DFT results

Task: estimate the DFT (PBEsol) result for tetragonal In2CuTe4 [P-42m, tetragonal].
Answer: density of states within about 0.4 eV of the Fermi level 0.604 states/eV per atom

Task: estimate the DFT (LDA) result for a neutral silicon self-interstitial in orthorhombic Ti5GeSi2 [Ama2, orthorhombic] (32 atoms/cell).
Answer: density of states within about 0.4 eV of the Fermi level 0.715 states/eV per atom

Task: estimate the DFT (LDA) result for a neutral germanium monovacancy in cubic GaCo2Ge [Fm-3m, cubic] (32 atoms/cell).
Answer: density of states within about 0.4 eV of the Fermi level 0.659 states/eV per atom, spin polarisation near the Fermi level 11.96 % and largest spin moment on one atom 0.385 μB

Q: What does r2SCAN+D3(BJ) give for monoclinic SnAl7Ag8 [Cm, monoclinic] (pair in the far arrangement)?
A: The density of states within about 0.4 eV of the Fermi level is 0.267 states/eV per atom.

Task: estimate the hybrid DFT (HSE06) result for cubic AlNi4U [F-43m, cubic].
Answer: density of states within about 0.4 eV of the Fermi level 0.694 states/eV per atom

Q: What does optB88-vdW give for Mo substituting for Zr (site 1 of 4) in HfZr4TiN6 [P3m1] (1 in 16)?
A: The density of states within about 0.4 eV of the Fermi level is 0.356 states/eV per atom.

Task: estimate the DFT (PBEsol) result for platinum on the rhodium site (site 1 of 2) in orthorhombic Rh2Mo [Pnma, orthorhombic] (1 in every 16 substituted).
Answer: density of states within about 0.4 eV of the Fermi level 0.697 states/eV per atom

Q: What does HSE12+SOC give for tetragonal Ir9ZrHf2 [P4/mmm, tetragonal]?
A: The density of states within about 0.4 eV of the Fermi level is 0.455 states/eV per atom.

Task: estimate the DFT (r2SCAN) result for a neutral Ge vacancy in Na6CdGe2 [C2/m] (36-atom cell).
Answer: density of states within about 0.4 eV of the Fermi level 0.236 states/eV per atom

Q: What does r2SCAN+D3(BJ) give for a neutral aluminum monovacancy in tetragonal AlMoTa2N2 [P4/nmm, tetragonal] (48 atoms/cell)?
A: The density of states within about 0.4 eV of the Fermi level is 0.264 states/eV per atom.

Task: estimate the DFT (r2SCAN) result for lithium on the gallium site (site 1 of 3) in tetragonal Ga4AuPd3Sr2 [P-4m2, tetragonal] (1 in every 16 substituted).
Answer: density of states within about 0.4 eV of the Fermi level 0.467 states/eV per atom

Task: estimate the hybrid DFT (HSE06) result for tetragonal Rh2HfLa [P4/mmm, tetragonal].
Answer: density of states within about 0.4 eV of the Fermi level 0.650 states/eV per atom

Task: estimate the vdW-DF-C09 result for Ni substituting for Co in La5CoSn [P4/mmm] (1 in 4).
Answer: density of states within about 0.4 eV of the Fermi level 1.203 states/eV per atom

Q: What does r2SCAN-L give for Pt substituting for Pd in PdIn [Pm-3m] (1 in 16)?
A: The density of states within about 0.4 eV of the Fermi level is 0.341 states/eV per atom.

Q: What does DFT (PBEsol) give for Fe substituting for Ni in WCo2Ni [P4/mmm] (1 in 8) (remark: doubtful: the average over energy may be far from the value at the Fermi level itself, and can even change the other way)?
A: The density of states within about 0.4 eV of the Fermi level is 0.770 states/eV per atom.

Q: What does r2SCAN+SOC give for cadmium on the silver site in rhombohedral Ga2AgAu4La [R-3m, rhombohedral] (1 in every 4 substituted)?
A: The density of states within about 0.4 eV of the Fermi level is 0.358 states/eV per atom.

Q: What does DFT (LDA) give for S substituting for Ni (site 1 of 2) in BaNi4O8 [R-3m] (1 in 8)?
A: The density of states within about 0.4 eV of the Fermi level is 0.564 states/eV per atom, the spin polarisation near the Fermi level is 42.03 %, the net spin moment of the cell is 5.819 μB and the largest spin moment on one atom is 0.907 μB.

Task: estimate the DFT (PBEsol) result for a neutral C vacancy (site 2 of 4) in Hf7TiC8 [P4/mmm] (32-atom cell).
Answer: density of states within about 0.4 eV of the Fermi level 0.187 states/eV per atom

Task: estimate the BEEF-vdW result for monoclinic PdNi5Co8Fe2 [Cm, monoclinic].
Answer: density of states within about 0.4 eV of the Fermi level 1.070 states/eV per atom, spin polarisation near the Fermi level -70.79 % and largest spin moment on one atom 2.670 μB

Q: What does TM give for tetragonal Ag4ScLuO8 [I-4, tetragonal]?
A: The density of states within about 0.4 eV of the Fermi level is 0.517 states/eV per atom.

Task: estimate the DFT (r2SCAN) result for a neutral Ru vacancy in SrLaRu2Si2 [P4mm] (24-atom cell).
Answer: density of states within about 0.4 eV of the Fermi level 0.628 states/eV per atom

Task: estimate the DFT (PBEsol) result for a neutral lanthanum monovacancy (next to 1 Cu and 1 O) in tetragonal Cu2La4O [I4/mmm, tetragonal] (35 atoms/cell).
Answer: density of states within about 0.4 eV of the Fermi level 0.856 states/eV per atom

Q: What does rVV10 give for aluminum on the molybdenum site (site 2 of 3) in trigonal VMo3Se3Te5 [P3m1, trigonal] (1 in every 9 substituted)?
A: The density of states within about 0.4 eV of the Fermi level is 0.419 states/eV per atom, the spin polarisation near the Fermi level is -7.04 %, the net spin moment of the cell is 2.768 μB and the largest spin moment on one atom is 0.935 μB.

Task: estimate the BEEF-vdW result for In substituting for Nb in Sr2NbO4 [I4/mmm] (1 in 5).
Answer: density of states within about 0.4 eV of the Fermi level 0.276 states/eV per atom